{"compound": "MgCd2S3", "space_group": "P3m1", "system": "+1.2% biaxial strain in the (0001) plane", "method": "DFT-PBEsol", "harmonic mean of the directional hole effective masses [m₀]": 0.400, "energy relative to the unstrained structure [meV per atom]": 1.940, "mean in-plane stress (negative in compression) [GPa]": 1.202}
{"compound": "BaInZn2Ge", "space_group": "Imm2", "method": "AM05", "cell volume per atom [Å³/atom]": 22.8}
{"compound": "AlZn3", "space_group": "R-3m", "system": "-3% biaxial strain in the (0001) plane", "method": "DFT-PBEsol", "lowest ω_opt(Γ) (< 0 if imaginary) [cm-1]": 101.1}
{"compound": "Sc2Ba2O5", "space_group": "C2/m", "method": "revM06", "calculated energy gap [eV]": 6.90}